With DFT (LDA), we obtain for a sheet of BiSc₂SbSe₂Te₄ (remark: doubtful: it includes the strain energy of another functional's geometry) a mixing energy relative to isostructural BiSb₃Se₂Te₄ and BiSc₃Se₂Te₄ sheets of 5.262 meV atom⁻¹.